{"compound": "cubic RuSi", "space_group": "Pm-3m", "system": "substitutional Ni impurity at the Ru site", "method": "PBEsol + defect scattering theory", "remark": "not checked against measurements", "residual resistivity in the dilute limit [μΩ cm per at.%]": 2.71}
{"compound": "melt-quenched amorphous InGaZnO4 (quench rate 3 K/ps)", "system": "O atom (bonded to 3 In and 1 Ga; to 2 In and 1 Ga without the defect; 2.57 Å from the defect) at interstitial H (charge -1; as a hydroxyl; nearest metals Ga at 2.4 Å, Zn at 2.5 Å, Zn at 2.6 Å, In at 2.7 Å and In at 2.8 Å)", "method": "r2SCAN", "remark": "not checked against measurements; a learned potential made the glass; metals trap two of the electrons, and in HSE06 such forms are almost never as stable as charge +1; includes a lasting rearrangement of the glass; without the cell's charged background, about 0.2 eV higher per unit of positive charge; with the core hole its sign may differ", "initial-state O 1s binding-energy shift (relative to its element's mean in the defect-free film) [eV]": 0.14, "initial-state O 1s binding-energy shift (relative to the same atom without the defect) [eV]": 0.09}
{"compound": "the reaction Ru(CH2CHCHCH2)(CO)2* → Ru(CO)2* + CH2CHCHCH2* on Ru(0001)", "method": "harmonic transition-state theory on RPBE//rev-vdW-DF2", "remark": "the saddle has no imaginary mode on a rigid slab", "log10 of the forward rate constant in s⁻¹ (200 °C)": 6.8, "log10 of the forward rate constant in s⁻¹ (300 °C)": 7.9, "log10 of the forward rate constant in s⁻¹ (400 °C)": 8.6, "log10 of the backward rate constant in s⁻¹ (300 °C, per site at unit coverages)": 9.2}
{"compound": "gaseous Rh(Me-amd)(CO)", "system": "name: carbonyl(N,N'-dimethylacetamidinato)rhodium", "method": "r2SCAN-D4//ωB97X-D3(BJ)", "remark": "not checked against measurements", "vertical ionization energy [eV]": 7.00, "adiabatic ionization energy [eV]": 6.76, "vertical electron affinity [eV]": 0.77, "adiabatic electron affinity [eV]": 1.23}